Computed values

r2SCAN meta-GGA run on antifluorite Mg₂Ge, point defect Rh_Mg, 3.12% Rh substitution finished: lattice constant a = 6.346 Å, mean distance from the doped site to its 4 nearest neighbours = 2.683 Å, change in volume per atom = -0.987 %
r2SCAN meta-GGA run on TiAu9 (C2/m) finished: density of states within about 0.4 eV of the Fermi level = 0.434 states/eV per atom